Computed values

tetragonal AlGaSb2 [I-42d]; r2SCAN+rVV10; magnetization M: 0.00 μB per atom